Computed values

Formula & Space group & Method & Remark & Net moment [μB per atom] \\
\hline
Fe4 La1 Si2 & P63/mmc & r²SCAN & - & 1.28 \\
As14 Cs10 I2 Mo1 O2 S2 & P1 & r²SCAN & - & 0.00 \\
La2 Ni1 S6 Sn1 & Cc & r2SCAN+rVV10 & - & 0.00 \\
Nb1 O3 V2 & P4/mmm & r²SCAN & - & 0.00 \\
Be1 Cd1 O2 & P4/nmm & r²SCAN & - & 0.00 \\
In1 O4 Zn2 & P2/m & r²SCAN & - & 0.00 \\
O12 Rh1 Sc1 W3 & R-3 & r²SCAN & - & 0.00 \\
YNiAuZn3 & R3m & r²SCAN & - & 0.00 \\
TiCr2In & Pmma & r²SCAN & - & 0.00 \\
niobium(II) sulfide & Pnma & r²SCAN & - & 0.00 \\
Ag1 O5 Ru1 Ta1 & P3 & r²SCAN & - & 0.25 \\
Ru2CuSn & P63/mmc & r²SCAN & - & 0.00 \\
V2MnCo3Si2 & Pn-3m & r²SCAN & - & 0.50 \\
B1 Co1 Ga1 & I4/mmm & r²SCAN & - & 0.00 \\
Co1 Ir2 Mn1 & I4/mmm & r²SCAN & - & 0.02 \\
Mn2 Pd3 S6 & R-3m & r²SCAN & - & 0.73 \\
NaCuVF7 & C2/c & HSE06 & - & 0.00 \\
ordered MnNiSb0.5As0.5 & I-42d & r²SCAN & - & 1.34 \\
Fe5 P3 Sr1 & Cmcm & r²SCAN & - & 0.00 \\
Na2 Nb1 Se3 & P63/mcm & r2SCAN+rVV10 & - & 0.00 \\
Cd1 Ce1 H7 Sc1 & C2/m & r²SCAN & the magnetic order is undecided & 0.08 \\
Mg1 Mo3 O6 & Cm & r²SCAN & - & 0.00 \\
ordered Sr1.5Ca0.5H3F & F-43m & HSEsol & - & 0.00 \\
Mn2WO5 & Cc & r2SCAN+U & - & 0.00 \\